| Crystal | System | Functional | Remark | Length of lattice vector a [angstrom] | Unit-cell dimension b [angstrom] | Lattice parameter c [angstrom] | Formula-unit volume [Å^3] | Maximum lattice angle deviation from 90° [°] |
|---|---|---|---|---|---|---|---|---|
| rutile TiO₂ | (110) film strained 50% of the way to the lattice of MoO2, space group Imma, the ideal rutile cell's axes a ≤ b | DFT (LDA) | not checked against measurements | 4.633 | 4.633 | 2.838 | 30.46 | 1.2 |
| anatase TiO₂:Zr (1 Zr_Ti per 8 f.u.) | (001) film at -2% biaxial strain, space group P2, the ideal anatase cell's axes a ≤ b | DFT-PBEsol | not checked against measurements; its symmetry isn't settled | 3.720 | 3.720 | 10.031 | 34.70 | 0.1 |